| formula | symmetry | theory | calculated minimum direct energy gap [eV] |
|---|---|---|---|
| CuInW2O8 | C2/c | mBJ | 0.767 |